With r2SCAN's bands fitted to HSE06's (with spin-orbit coupling), we obtain for 2H-InSe (space group P63/mmc) a bandgap of the input band structure (HSE06 with SOC) of 1.18 eV. With r2SCAN's bands fitted to HSE06's (with spin-orbit coupling), we obtain for Cu2ZnGeTeS3 (space group Cm) a bandgap of the input band structure (HSE06 with SOC) of 1.20 eV. Calculations on Ca3Cu2(AsO4)4 (space group P1) with r2SCAN's bands fitted to HSE06's (with spin-orbit coupling) yield a bandgap of the input band structure (HSE06 with SOC) of 2.12 eV. With r2SCAN's bands fitted to HSE06's (with spin-orbit coupling), we obtain for Sc4C3 (space group I-43d) a bandgap of the input band structure (HSE06 with SOC) of 0.97 eV. With r2SCAN's bands fitted to HSE06's (with spin-orbit coupling), we obtain for Ca3Bi2Te6 (space group R-3m) a bandgap of the input band structure (HSE06 with SOC) of 0.27 eV. Calculations on Sb2OSe2 (space group C2/m) with r2SCAN's bands fitted to HSE06's (with spin-orbit coupling) yield a bandgap of the input band structure (HSE06 with SOC) of 1.35 eV. Calculations on BaAg2SnS4 (space group I222) with r2SCAN's bands fitted to HSE06's (with spin-orbit coupling) yield a bandgap of the input band structure (HSE06 with SOC) of 1.32 eV. Calculations on monoclinic Cu2SiS3 (space group Cc) with r2SCAN's bands fitted to HSE06's (with spin-orbit coupling) yield a bandgap of the input band structure (HSE06 with SOC) of 2.52 eV. With r2SCAN's bands fitted to HSE06's (with spin-orbit coupling), we obtain for Sc3InSe6 (space group R3) a bandgap of the input band structure (HSE06 with SOC) of 1.57 eV. With r2SCAN's bands fitted to HSE06's (with spin-orbit coupling), we obtain for K2PtO2 (space group Immm) a bandgap of the input band structure (HSE06 with SOC) of 2.83 eV. With r2SCAN's bands fitted to HSE06's (with spin-orbit coupling), we obtain for AlS (space group P63/mmc) a bandgap of the input band structure (HSE06 with SOC) of 2.10 eV. With r2SCAN's bands fitted to HSE06's (with spin-orbit coupling), we obtain for chalcopyrite AgGaSe2 a bandgap of the input band structure (HSE06 with SOC) of 1.41 eV. With r2SCAN's bands fitted to HSE06's (with spin-orbit coupling), we obtain for KYTe2 (space group R-3m) a bandgap of the input band structure (HSE06 with SOC) of 1.66 eV. Calculations on AgHg2AlTe4 (space group I-42m) with r2SCAN's bands fitted to HSE06's (with spin-orbit coupling) yield a bandgap of the input band structure (HSE06 with SOC) of 0.74 eV. With r2SCAN's bands fitted to HSE06's (with spin-orbit coupling), we obtain for clinoenstatite-type MgGeO3 a bandgap of the input band structure (HSE06 with SOC) of 4.59 eV. Calculations on Cd2SbBr (space group I-42d) with r2SCAN's bands fitted to HSE06's (with spin-orbit coupling) yield a bandgap of the input band structure (HSE06 with SOC) of 1.13 eV.